Q: What does DFT (PBEsol) give for orthorhombic Al₂HfN (Immm, no. 71)?
A: The K_0 is 137 GPa.

Q: What does HISS give for rhombohedral MgHg₂ZnS₄ (R3m, no. 160)?
A: The K_0 is 67 GPa.

Q: What does MACE-MPA-0 (machine-learned potential) give for monoclinic Nb₄Ni (C2/m, no. 12)?
A: The K_0 is 182 GPa.

Task: estimate the PET-MAD-S 1.6 (machine-learned potential) result for stannite-type Ag₂ZnGeS₄.
Answer: K_0 60 GPa